Formula, Space group, Functional, Volume [Å³/atom]
HgZn5S3Se3, P3m1, BEEF-vdW, 23